DFT results

At the HSE06 level, a (110)-oriented surface of tetragonal VAgAl2 (P4/mmm, no. 123) (7.8 Å thick film) shows a N(E) within ~0.2 eV of EF of 0.325 states/eV per atom. According to SCAN+rVV10, orthorhombic Mo5RuIrAl (Pmm2, no. 25) has a N(E) within ~0.4 eV of EF of 0.569 states/eV per atom.